Simulation summary

According to GGA-PBE, U2OsC2 (I4/mmm) has a calculated band gap of 0.0 eV.